Calculated properties

formula, system, method, remark, result
neutral Ga atom interacting with a neutral Tc atom in vacuum, "lowest electronic state found, head-on collision, by centre-of-mass energy", scalar-relativistic Hartree-Fock, not checked against measurements, distance of closest approach (at 1000 eV) 0.614 Å; distance of closest approach (at 3000 eV) 0.4404 Å
an isolated pair of neutral F and Ne atoms, "lowest electronic state found, head-on collision, by centre-of-mass energy", scalar-relativistic CCSD(T), not checked against measurements, distance of closest approach (at 1000 eV) 0.2948 Å; distance of closest approach (at 3000 eV) 0.166 Å
neutral C atom interacting with a neutral Br atom in vacuum, "lowest electronic state found, head-on collision, by centre-of-mass energy", scalar-relativistic CCSD(T), not checked against measurements, distance of closest approach (at 1000 eV) 0.3809 Å; distance of closest approach (at 3000 eV) 0.2336 Å
neutral V atom interacting with a neutral Tc atom in vacuum, "lowest electronic state found, head-on collision, by centre-of-mass energy", scalar-relativistic Hartree-Fock, not checked against measurements, distance of closest approach (at 10 eV) 1.502 Å; distance of closest approach (at 30 eV) 1.243 Å; distance of closest approach (at 100 eV) 1.003 Å; distance of closest approach (at 300 eV) 0.798 Å; distance of closest approach (at 1000 eV) 0.589 Å; distance of closest approach (at 3000 eV) 0.4065 Å
neutral P atom interacting with a neutral Ba atom in vacuum, "lowest electronic state found, head-on collision, by centre-of-mass energy", scalar-relativistic r2SCAN, not checked against measurements, distance of closest approach (at 1000 eV) 0.575 Å; distance of closest approach (at 3000 eV) 0.3869 Å
neutral F atom interacting with a neutral Pb atom in vacuum, "lowest electronic state found, head-on collision, by centre-of-mass energy", scalar-relativistic r2SCAN, "not checked against measurements; lacks spin-orbit coupling, which matters here", distance of closest approach (at 1 eV) 1.548 Å; distance of closest approach (at 3 eV) 1.498 Å; distance of closest approach (at 10 eV) 1.382 Å; distance of closest approach (at 30 eV) 1.215 Å; distance of closest approach (at 100 eV) 0.977 Å
neutral F atom interacting with a neutral Rh atom in vacuum, "lowest electronic state found, head-on collision, by centre-of-mass energy", scalar-relativistic ωB97M-V, not checked against measurements, distance of closest approach (at 1 eV) 1.435 Å; distance of closest approach (at 3 eV) 1.383 Å; distance of closest approach (at 10 eV) 1.264 Å; distance of closest approach (at 30 eV) 1.093 Å; distance of closest approach (at 100 eV) 0.864 Å; distance of closest approach (at 300 eV) 0.661 Å
neutral Cl atom interacting with a neutral Os atom in vacuum, "lowest electronic state found, head-on collision, by centre-of-mass energy", scalar-relativistic CCSD(T), "not checked against measurements; lacks spin-orbit coupling, which matters here", distance of closest approach (at 1 eV) 1.702 Å; distance of closest approach (at 3 eV) 1.640 Å; distance of closest approach (at 10 eV) 1.501 Å; distance of closest approach (at 30 eV) 1.304 Å; distance of closest approach (at 100 eV) 1.056 Å
neutral V atom interacting with a neutral I atom in vacuum, "lowest electronic state found, head-on collision, by centre-of-mass energy", scalar-relativistic r2SCAN, not checked against measurements, distance of closest approach (at 300 eV) 0.870 Å; distance of closest approach (at 1000 eV) 0.615 Å; distance of closest approach (at 3000 eV) 0.4331 Å
an isolated pair of neutral C and F atoms, "lowest electronic state found, head-on collision, by centre-of-mass energy", scalar-relativistic ωB97M-V, not checked against measurements, distance of closest approach (at 1000 eV) 0.2291 Å; distance of closest approach (at 3000 eV) 0.1255 Å
neutral N atom interacting with a neutral Pd atom in vacuum, "lowest electronic state found, head-on collision, by centre-of-mass energy", scalar-relativistic ωB97M-V, not checked against measurements, distance of closest approach (at 1000 eV) 0.4309 Å; distance of closest approach (at 3000 eV) 0.2792 Å
neutral Cu atom interacting with a neutral Lu atom in vacuum, "lowest electronic state found, head-on collision, by centre-of-mass energy", scalar-relativistic PBE0, not checked against measurements, distance of closest approach (at 1000 eV) 0.644 Å; distance of closest approach (at 3000 eV) 0.4695 Å
neutral Ne atom interacting with a neutral Cd atom in vacuum, "lowest electronic state found, head-on collision, by centre-of-mass energy", scalar-relativistic PBE0, not checked against measurements, distance of closest approach (at 1 eV) 2.131 Å; distance of closest approach (at 3 eV) 1.805 Å; distance of closest approach (at 10 eV) 1.493 Å; distance of closest approach (at 30 eV) 1.239 Å; distance of closest approach (at 100 eV) 0.963 Å; distance of closest approach (at 300 eV) 0.713 Å
an isolated pair of neutral H and Si atoms, "lowest electronic state found, head-on collision, by centre-of-mass energy", scalar-relativistic MP2, not checked against measurements, distance of closest approach (at 1 eV) 1.037 Å; distance of closest approach (at 3 eV) 0.968 Å; distance of closest approach (at 10 eV) 0.823 Å; distance of closest approach (at 30 eV) 0.631 Å; distance of closest approach (at 100 eV) 0.3839 Å; distance of closest approach (at 300 eV) 0.2196 Å
neutral Nb atom interacting with a neutral Lu atom in vacuum, "lowest electronic state found, head-on collision, by centre-of-mass energy", scalar-relativistic LDA, not checked against measurements, distance of closest approach (at 1 eV) 1.784 Å; distance of closest approach (at 3 eV) 1.713 Å; distance of closest approach (at 10 eV) 1.572 Å; distance of closest approach (at 30 eV) 1.390 Å; distance of closest approach (at 100 eV) 1.147 Å; distance of closest approach (at 300 eV) 0.926 Å
neutral Ir atom interacting with a neutral Tl atom in vacuum, "lowest electronic state found, head-on collision, by centre-of-mass energy", scalar-relativistic MP2, not checked against measurements, distance of closest approach (at 300 eV) 1.042 Å